Calculations on the neutral O vacancy (V_O) (site 1 of 2) in NaCoNi2O6 (C2/m) (30 atoms per supercell, pure elements as reference) with HSE06 hybrid DFT yield a formation energy of 2.21 eV.

With HSE06 hybrid DFT, we obtain for the (010) surface of CuGe2As3 (Cc) (17.8 Å film) (remark: doubtful) a work function of 4.70 eV.